Calculated properties

SnHfMoS6 [P3m1] (at 2 GPa) was studied in rVV10, where its density of states within about 0.2 eV of the Fermi level equals 0.228 states/eV per atom. Within DFT-r2SCAN, Nb4Cd3 [I4/mmm] is found to have a density of states within about 0.2 eV of the Fermi level of 0.956 states/eV per atom. Within DFT-r2SCAN, CdTiVO4 [Cm, No. 8] is found to have a density of states within about 0.2 eV of the Fermi level of 0.256 states/eV per atom, a spin polarisation near the Fermi level of 83.43 % and a largest spin moment on one atom of 2.283 μB. Within DFT-r2SCAN, MoPtGa [Cmmm, No. 65] (with the lattice vectors of MoPtAl) is found to have a density of states within about 0.2 eV of the Fermi level of 0.486 states/eV per atom. Ti2Mn2Ir2GaAl [P-4m2, No. 115] was studied in DFT (LDA), where its density of states within about 0.2 eV of the Fermi level equals 0.836 states/eV per atom, its spin polarisation near the Fermi level equals -80.94 %, its shear modulus (Hill average) equals 110.8 GPa, its Young's modulus (Hill average) equals 287.9 GPa, its elastic constant C11 equals 398.8 GPa and its elastic constant C12 equals 136.3 GPa. Within SCAN+rVV10, Hf3B2N [P-3m1] (-2.4% uniaxial strain along [0001]) is found to have a density of states within about 0.2 eV of the Fermi level of 0.240 states/eV per atom. ScNi [Pm-3m, No. 221] was studied in SCAN, where its density of states within about 0.2 eV of the Fermi level equals 0.646 states/eV per atom and its mean Fermi velocity equals 6.119 10⁵ m/s. Within MS2, Mg4PdAg2 [R-3m, No. 166] is found to have a density of states within about 0.2 eV of the Fermi level of 0.356 states/eV per atom. ZrNiSi3 [Cmmm, No. 65] (6 GPa) was studied in DFT-PBEsol, where its density of states within about 0.2 eV of the Fermi level equals 0.208 states/eV per atom. Within DFT-PBEsol, Ti5Ni3 [P4/mmm, No. 123] is found to have a density of states within about 0.2 eV of the Fermi level of 1.104 states/eV per atom. Within rMS-RPBEl, titanium monocarbide (TiC) [P6_3/mmc, No. 194] (8 GPa) is found to have a density of states within about 0.2 eV of the Fermi level of 0.244 states/eV per atom and a mean Fermi velocity of 4.506 10⁵ m/s. NbAu2Co [P4/mmm, No. 123] (with the lattice vectors of NbIr2Co) was studied in DFT-r2SCAN, where its density of states within about 0.2 eV of the Fermi level equals 0.989 states/eV per atom, its mean Fermi velocity equals 2.812 10⁵ m/s, its spin polarisation near the Fermi level equals 51.85 % and its largest spin moment on one atom equals 1.689 μB. Within DFT (LDA), Ga4NPAs2 [P3m1, No. 156] is found to have a density of states within about 0.2 eV of the Fermi level of 0.073 states/eV per atom. Within DFT (LDA), Bi3Se4 [R-3m, No. 166] (uniaxial [0001] strain of -1%) is found to have a density of states within about 0.2 eV of the Fermi level of 0.385 states/eV per atom. WRuCu [I4mm, No. 107] (+1% biaxial strain parallel to (110)) was studied in r2SCAN+rVV10, where its density of states within about 0.2 eV of the Fermi level equals 0.902 states/eV per atom and its mean Fermi velocity equals 2.193 10⁵ m/s. Within DFT-PBEsol, tetramanganese nitride (Mn4N) [Pm-3m, No. 221] (remark: doubtful) is found to have a density of states within about 0.2 eV of the Fermi level of 0.963 states/eV per atom, a spin polarisation near the Fermi level of 59.19 % and a largest spin moment on one atom of 3.048 μB. Experiment gives Mn4N (Pm-3m) an ordered moment of 3.8 μB (for Mn, 1a site). IrRu3 [Pm-3m, No. 221] was studied in DFT-r2SCAN, where its density of states within about 0.2 eV of the Fermi level equals 0.887 states/eV per atom and its mean Fermi velocity equals 6.566 10⁵ m/s. Within DFT-PBEsol, Li7Cu [Fm-3m, No. 225] is found to have a density of states within about 0.2 eV of the Fermi level of 0.439 states/eV per atom. W2NbS5Te [P3m1] was studied in DFT-r2SCAN, where its density of states within about 0.2 eV of the Fermi level equals 0.309 states/eV per atom. Ru3Co2Ag5 [R-3m, No. 166] was studied in BEEF-vdW, where its density of states within about 0.2 eV of the Fermi level equals 1.231 states/eV per atom, its spin polarisation near the Fermi level equals -38.69 % and its largest spin moment on one atom equals 1.880 μB. Within r2SCAN+rVV10, Nb7Ge [I4/mmm, No. 139] is found to have a density of states within about 0.2 eV of the Fermi level of 1.102 states/eV per atom. Nb2Mo2AgCu3 [P4mm, No. 99] (-0.8% biaxial strain parallel to (001)) was studied in AM05, where its density of states within about 0.2 eV of the Fermi level equals 0.817 states/eV per atom. Within BEEF-vdW, TaW2Rh [Fm-3m, No. 225] is found to have a density of states within about 0.2 eV of the Fermi level of 1.444 states/eV per atom and a mean Fermi velocity of 2.529 10⁵ m/s. Pd2PtC2 [C2, No. 5] was studied in DFT-PBEsol, where its density of states within about 0.2 eV of the Fermi level equals 0.444 states/eV per atom. Al3Sb2Se [Immm, No. 71] (with the lattice vectors of Sc3Sb2Se) was studied in HSE12s+SOC, where its density of states within about 0.2 eV of the Fermi level equals 0.222 states/eV per atom. Ba3GeAlSn2 [Imm2, No. 44] (uniaxial [100] strain of -3%) was studied in DFT-PBEsol, where its density of states within about 0.2 eV of the Fermi level equals 0.528 states/eV per atom, its energy relative to the unstrained cell equals 6.167 meV/atom and its uniaxial stress, positive in tension equals -1.933 GPa. Within DFT (LDA), tin monoselenide (SnSe) [P6_3/mmc, No. 194] is found to have a density of states within about 0.2 eV of the Fermi level of 0.191 states/eV per atom, a mean Fermi velocity of 6.178 10⁵ m/s, a shear modulus (Hill average) of 21.52 GPa, a Young's modulus (Hill average) of 56.88 GPa, a Poisson's ratio (Hill average) of 0.322 and a longitudinal speed of sound in a polycrystal of 3.643 km/s. Experimentally, SnSe (Pnma) has a Young's modulus of 26.4 GPa (ultrasonic pulse echo). Experimentally, SnSe (α, Pnma) has a shear modulus of 16 GPa, a Poisson's ratio of 0.22 and a longitudinal speed of sound of 2717 m/s. MnFe2PdCo2 [P4mm] was studied in DFT-PBEsol, where its density of states within about 0.2 eV of the Fermi level equals 0.656 states/eV per atom, its spin polarisation near the Fermi level equals -30.94 %, its largest spin moment on one atom equals 3.389 μB, its magnetocrystalline anisotropy (positive for an easy axis) equals 0.054 meV/atom, its magnetocrystalline anisotropy per volume (positive for an easy axis) equals 0.725 MJ/m³ and its orbital moment of the most magnetic element equals 0.012 μB. Within WC, IrAl2 [Fm-3m, No. 225] (uniaxial [111] strain of -1%) is found to have a density of states within about 0.2 eV of the Fermi level of 0.417 states/eV per atom and a mean Fermi velocity of 8.490 10⁵ m/s. CrRh3 [Pm-3m] (-1% biaxial strain in the (001) plane) was studied in DFT (LDA), where its density of states within about 0.2 eV of the Fermi level equals 0.881 states/eV per atom, its mean Fermi velocity equals 4.972 10⁵ m/s, its spin polarisation near the Fermi level equals 39.52 %, its largest spin moment on one atom equals 1.319 μB, its magnetocrystalline anisotropy (positive for an easy axis) equals 0.002 meV/atom and its magnetocrystalline anisotropy per volume (positive for an easy axis) equals 0.030 MJ/m³. Within DFT-HSE06, Hf2O [P42/mnm] is found to have a density of states within about 0.2 eV of the Fermi level of 0.308 states/eV per atom. Within N12, La2CoSiGe [Cm, No. 8] (-2.4% strain along the [100] axis, no transverse cell relaxation) is found to have a density of states within about 0.2 eV of the Fermi level of 0.827 states/eV per atom.